DFT results

formula; symmetry; theory; result
tetragonal ZrCu2Si2; I4/mmm, no. 139; r2SCAN, from the optical spectrum; Drude plasma frequency 3.10 eV
hexagonal Sc5Sn3; P63/mcm, no. 193; r2SCAN; "avg. imaginary dielectric constant from band-to-band transitions (800–2500 nm) 22.8; volume-normalized absorption cross-section of a small spherical particle in water, averaged over λ = 700–1350 nm 4.1 μm² per μm³; volume-normalized absorption cross-section of a small spherical particle in water, averaged over λ = 400–700 nm 18.7 μm² per μm³"